DFT results

Calculations on ordered Sn₀.₂₅Si₀.₇₅ (#160) (+1% strain applied along the [112̄0] axis) with PBEsol yield a lattice parameter along the a axis of 4.035 Å, a c-axis lattice parameter of 19.83 Å, a ρ_calc of 3.593 g/cc, a mean nearest-neighbor separation of 2.412 Å, a smallest first-neighbour distance of silicon of 2.343 Å and a distance from silicon to the furthest atom in its first coordination sphere of 2.595 Å.

With r2SCAN, we obtain for GeSb₂SeTe₃ (#44) a lattice parameter along the a axis of 5.940 Å, a unit-cell parameter b of 6.073 Å, a c-axis lattice parameter of 12.34 Å, a ρ_calc of 5.803 g/cc, a mean nearest-neighbor separation of 2.773 Å and a smallest first-neighbour distance of selenium of 2.430 Å.

Calculations on FeCo₃S₈ (#148) with PBEsol yield a lattice parameter along the a axis of 7.606 Å, a c-axis lattice parameter of 9.320 Å, a ρ_calc of 5.218 g/cc and a mean nearest-neighbor separation of 2.207 Å.

With PBEsol, we obtain for Ni₃Fe (#166) (under an applied pressure of 6 GPa) a lattice parameter along the a axis of 2.436 Å, a c-axis lattice parameter of 23.99 Å, a ρ_calc of 9.376 g/cc, a mean nearest-neighbor separation of 2.436 Å, a smallest first-neighbour distance of iron of 2.436 Å and a distance from iron to the furthest atom in its first coordination sphere of 2.443 Å.

With PBEsol, we obtain for a freestanding sheet of BiSbS₃ a lattice parameter along the a axis of 3.927 Å, a mean nearest-neighbor separation of 2.725 Å, a thickness between the outermost atoms of 6.535 Å, a smallest first-neighbour distance of bismuth of 2.712 Å and a distance from bismuth to the furthest atom in its first coordination sphere of 2.946 Å.

With PBE, we obtain for WReO6 (P4/mmm) (-3% biaxial strain in the (110) plane) a lattice parameter along the a axis of 3.803 Å, a c-axis lattice parameter of 7.402 Å, a ρ_calc of 7.239 g/cc, a mean nearest-neighbor separation of 1.872 Å, a smallest first-neighbour distance of tungsten of 1.868 Å and a distance from tungsten to the furthest atom in its first coordination sphere of 1.902 Å.

As measured, CoGe (FeSi type (B20), P213) at ambient pressure has a = 4.637 Å. As measured, CoGe (Ni3Sn4 type, C2/m) at ambient pressure has a density of 8.24 g/cm³ (pycnometric). With r2SCAN, we obtain for B20 CoGe (under an applied pressure of 2 GPa) a lattice parameter along the a axis of 4.562 Å, a ρ_calc of 9.204 g/cc, a mean nearest-neighbor separation of 2.353 Å, a smallest first-neighbour distance of cobalt of 2.353 Å, a distance from cobalt to the furthest atom in its first coordination sphere of 2.799 Å and a relative volume variation of -1.091 %.

With PBEsol, we obtain for ordered In₀.₇₅Ga₀.₂₅P₀.₂₅As₀.₇₅ (#25) a lattice parameter along the a axis of 4.188 Å, a unit-cell parameter b of 8.399 Å, a c-axis lattice parameter of 5.936 Å, a ρ_calc of 5.328 g/cc, a mean nearest-neighbor separation of 2.505 Å and a smallest first-neighbour distance of indium of 2.542 Å.